Simulation summary

CsCuO [I4/mmm, no. 139] by r²SCAN => formation energy -1.1 eV per atom
MnPd2 (210) surface [Pnma, no. 62] by RPBE => adsorption energy of H by RPBE -0.31 eV, adsorption energy of N by RPBE 0.52 eV, adsorption energy of H less that of N by RPBE -0.823 eV
U2V2O11 [P2_1/c, no. 14] by HSE06, of the electrons alone, at long wavelengths => birefringence 0.137, refractive index 1.806
Fe5Ni6Ga [Immm, no. 71] by r²SCAN => formation energy -0.1 eV per atom
MgZnS2 [P-4m2] by DD-r2SCANH with spin-orbit coupling => excess of the least direct gap over the band gap by DD-r2SCANH 0.00 eV
YAuAl [Pnma, no. 62] by r²SCAN => shear modulus 51 GPa, Young's modulus 131 GPa
Ag2GeTeO6 [R3] by r²SCAN => volume 13 Å³ per atom
CdSnBiSb [R3m], (11-26) surface by RPBE => surface energy 0.2 J/m²